Calculated properties

crystal	space group	system	method	remark	result
KCuCl2	I-42d	-1.5% biaxial strain in the (001) plane	MS1	-	strain energy per atom 2.033 meV per atom; direction-averaged in-plane stress σip (positive for tension) -0.707 GPa
LaFBr2	P63/mmc, No. 194	under uniaxial strain of +1.5% in the [11-20] direction	r²SCAN+rVV10	-	strain energy per atom 1.370 meV per atom; uniaxial stress σ (positive in tension) 1.085 GPa
PdSe2F	C2221	+3% uniaxial strain along [100]	MACE-MPA-0 (machine-learned potential)	-	strain energy per atom 1.255 meV per atom; uniaxial stress σ (positive in tension) 0.642 GPa
Li2Ba2ZrS5	C2/m, No. 12	-1% isotropic strain within the (001) plane	PBEsol	-	strain energy per atom 1.479 meV per atom; direction-averaged in-plane stress σip (positive for tension) -1.067 GPa
zircon-type hafnium(IV) silicate	-	under uniaxial strain of -3% in the [110] direction	r²SCAN	-	strain energy per atom 5.241 meV per atom; uniaxial stress σ (positive in tension) -5.123 GPa
ordered W0.25Mo0.75S1.5Te0.5	P3m1, No. 156	+2.4% isotropic strain within the (0001) plane	rVV10	-	strain energy per atom 15.46 meV per atom; direction-averaged in-plane stress σip (positive for tension) 4.861 GPa
ordered Mg0.4Cd0.6S0.2Se0.8	R3m, No. 160	+0.75% isotropic strain within the (0001) plane	PBEsol	-	strain energy per atom 0.808 meV per atom; direction-averaged in-plane stress σip (positive for tension) 0.647 GPa
Al3PAs2	Imm2	-3% biaxial strain in the (001) plane	PET-OMat-S (machine-learned potential)	-	strain energy per atom 15.05 meV per atom; direction-averaged in-plane stress σip (positive for tension) -3.702 GPa
cesium bisulfide (CsHS)	P21/m, No. 11	+1% isotropic strain within the (010) plane	PBEsol	-	strain energy per atom 0.336 meV per atom; direction-averaged in-plane stress σip (positive for tension) 0.188 GPa
AgAlSiS4	I-4, No. 82	-0.5% isotropic strain within the (001) plane	LDA	-	strain energy per atom 0.132 meV per atom; direction-averaged in-plane stress σip (positive for tension) -0.203 GPa
NiTi	P21/m	+1.2% shear strain between [100] and [010]	MEAM (force field)	doubtful: it relaxed to a cell whose proportions differ from the given one's by over 8%	strain energy per atom 0.801 meV per atom; shear stress 1.514 GPa
As2SSe2	R-3m, No. 166	+1.5% isotropic strain within the (0001) plane	LDA	-	strain energy per atom 3.884 meV per atom; direction-averaged in-plane stress σip (positive for tension) 1.941 GPa
ordered In0.25Ga0.75P0.25Sb0.5As0.25	Pmm2, No. 25	ε = -3% along [001], all other strain components zero	LDA	-	strain energy per atom 6.875 meV per atom; uniaxial stress σ (positive in tension) -2.855 GPa
CdHg5Te6	P3m1	+1.6% uniaxial strain along [0001]	r²SCAN	-	strain energy per atom 1.458 meV per atom; uniaxial stress σ (positive in tension) 0.834 GPa
Si2SnGe	Cc	+2% uniaxial strain along [001]	LAK	-	strain energy per atom 4.036 meV per atom; uniaxial stress σ (positive in tension) 2.600 GPa
orthorhombic mercury oxide	-	-2% isotropic strain within the (001) plane	rVV10	-	strain energy per atom 3.452 meV per atom; direction-averaged in-plane stress σip (positive for tension) -1.603 GPa
AlBN2	Pmn21, No. 31	-1.5% isotropic strain within the (001) plane	r²SCAN	-	strain energy per atom 7.514 meV per atom; direction-averaged in-plane stress σip (positive for tension) -9.862 GPa
ordered YOBr0.5I0.5	P4mm, No. 99	under +4.5% shear between [110] and [001]	LDA	-	strain energy per atom 2.286 meV per atom; shear stress 0.807 GPa
4H-carborundum	P63mc, No. 186	ε_biax = +3% in the (10-10) plane, all other strains zero	GFN1-xTB (tight binding)	-	strain energy per atom 30.28 meV per atom; direction-averaged in-plane stress σip (positive for tension) 13.46 GPa
ordered Hg0.25Mg0.75Te	Amm2, No. 38	under uniaxial strain of +1% in the [001] direction	LDA	-	strain energy per atom 0.217 meV per atom; uniaxial stress σ (positive in tension) 0.213 GPa
LaAgOSe	P4/nmm, No. 129	ε = +2% along [001], all other strain components zero	PBEsol	-	strain energy per atom 2.037 meV per atom; uniaxial stress σ (positive in tension) 1.678 GPa
NbCoSi	F-43m, No. 216	under uniaxial strain of +1.5% in the [111] direction	BEEF-vdW	-	strain energy per atom 2.527 meV per atom; uniaxial stress σ (positive in tension) 3.892 GPa
LiAg3I4	I-42m, No. 121	+3% isotropic strain within the (001) plane	GFN1-xTB (tight binding)	-	strain energy per atom 5.206 meV per atom; direction-averaged in-plane stress σip (positive for tension) 0.827 GPa
fluorite-type SrCl2	Fm-3m	-0.8% uniaxial strain along [110]	r²SCAN+D3(BJ)	-	strain energy per atom 0.188 meV per atom; uniaxial stress σ (positive in tension) -0.267 GPa
r-boron nitride	-	ε_biax = +1.5% in the (0001) plane, all other strains zero	GFN1-xTB (tight binding)	-	strain energy per atom 13.37 meV per atom; direction-averaged in-plane stress σip (positive for tension) 14.88 GPa
zinc-blende aluminium nitride	-	-1% isotropic strain within the (001) plane	MEAM (force field)	-	strain energy per atom 1.292 meV per atom; direction-averaged in-plane stress σip (positive for tension) -2.041 GPa
SrNiTeO6	P312	+2.4% biaxial strain in the (0001) plane	r²SCAN+rVV10	-	strain energy per atom 12.87 meV per atom; direction-averaged in-plane stress σip (positive for tension) 6.461 GPa
Ca4AsSeSCl	I-4m2	+1% uniaxial strain along [100]	LDA	-	strain energy per atom 0.900 meV per atom; uniaxial stress σ (positive in tension) 1.189 GPa
ordered Hg0.75Zn0.25S0.5Te0.5	Pmm2, No. 25	-2.4% isotropic strain within the (001) plane	PBEsol	-	strain energy per atom 5.087 meV per atom; direction-averaged in-plane stress σip (positive for tension) -1.231 GPa
zinc-blende CdS	F-43m	+2.4% uniaxial strain along [111], other dimensions held	LDA	-	strain energy per atom 3.956 meV per atom; uniaxial stress σ (positive in tension) 2.461 GPa
BaMgOPo	P63mc, No. 186	ε_biax = +3% in the (0001) plane, all other strains zero	r²SCAN+D4	-	strain energy per atom 15.86 meV per atom; direction-averaged in-plane stress σip (positive for tension) 2.782 GPa
silver aluminum diselenide (AgAlSe2)	P3m1, No. 156	under uniaxial strain of +0.75% in the [1-100] direction	PBEsol+D3(BJ)	-	strain energy per atom 0.293 meV per atom; uniaxial stress σ (positive in tension) 0.650 GPa